Task: estimate the RPBE ΔSCF on r2SCAN+rVV10 geometries result for a surface Ru atom (bonded to 9 Ru, and to Mo of the adsorbate; 0.1 Å below the adsorbate-free surface's top heavy atom) beside intact adsorbed Mo(NtBu)2(NMe2)2 on Ru(0001) (clean surface) (coverage 0.63 × 10¹⁴ cm⁻²) (remark: its lab check passed, but had no case like this; partly dissociated, with a bond stretched by over 18%).
Answer: Ru 3d5/2 core-level binding energy (CLBE, Fermi-level reference, aligned to one measured peak) 279.80 eV and Ru 3d5/2 relative binding energy (substrate line set to zero) -0.19 eV